{"compound": "H-transfer step from adsorbed CCCHCHCHO to the Cu(111) surface, CCCHCHCHO* → CCCHCCHO* + H*", "method": "harmonic transition-state theory on r²SCAN+rVV10//rev-vdW-DF2", "remark": "the same calculation in rev-vdW-DF2 missed its lab check on barriers", "log10 of the forward rate constant in s⁻¹ at 200 °C": 3.8, "log10 of the forward rate constant in s⁻¹ at 300 °C": 5.3, "log10 of the forward rate constant in s⁻¹ at 400 °C": 6.4, "log10 k_b (s⁻¹ per site, unit coverages) at 300 °C": 6.2}
{"compound": "amorphous In-Ga-Zn oxide (In:Ga:Zn = 2:1:1)", "system": "interstitial H (charge 0; as H on metal; nearest metals Zn at 1.7 Å, In at 2.1 Å, Zn at 2.6 Å, In at 2.8 Å and In at 3.0 Å)", "method": "LAK on r²SCAN geometries", "remark": "not checked against measurements; a learned potential made the glass; the structure isn't a minimum in HSE06; this form is never the stable one in HSE06", "In, Ga and H hyperfine-induced ESR width (SD of the full spectrum about its centre) [mT]": 17.4, "RMS field spread σ_B of the whole In, Ga and H EPR hyperfine pattern about its center of gravity (largest single-nucleus contribution excluded) [mT]": 14.1, "participation ratio P of the spin distribution (~170-atom cell, whole cell = 1)": 0.050}